DFT results

| compound | space group | system | theory | remark | result |
|---|---|---|---|---|---|
| Hg2ZnSTe2 | I-4m2 | Cl atom occupying a S lattice site (Cl_S), substituted fraction x = 1/5 | PET-OMat-S (machine-learned potential) | - | ΔE_sub -0.8 eV |
| (010) CsRbPdSe2 surface | Imm2 | film thickness 15.2 Å | HSE06 | - | surface energy per unit area 0.4 J m-2 |
| Nb2W | - | (001) slab, approx. thickness 10 Å, Si instead of the outermost Nb | PBEsol | - | average nearest-neighbour interatomic distance 2.610 Å; height difference Δz between the highest and lowest atoms 7.114 Å; nearest-neighbor distance between a substituted site and the rest of the film 2.546 Å |
| La5IrGa2 | Pbam | - | r²SCAN | - | lattice constant a 8.122 Å; b lattice parameter 12.29 Å; lattice parameter c 4.782 Å; mass density 7.143 g/cm3; average nearest-neighbour interatomic distance 2.982 Å; shortest interatomic distance d_min 2.762 Å |
| TaPd | P4/nmm | Mo substituting for Ta, 1 in 16 | r²SCAN | - | ΔE_sub 1.1 eV |
| Sc7TaPt2Pd4Zn2 | R3m | far pair | r²SCAN | - | lattice constant a 9.271 Å; lattice parameter c 23.06 Å; shortest Ta–Ta distance 5.634 Å |
| (0001) Sr2Ca2Zn3 surface | R-3m | film thickness 8.8 Å | HSE12 | - | average DOS within approximately ±0.2 eV of the Fermi level 0.527 states/eV per atom |
| V4CrMn3 | P4/mmm | W substituting for Cr, 1 in 4 | optB88-vdW | doubtful: it includes the strain energy of another functional's geometry | ΔE_sub 0.5 eV |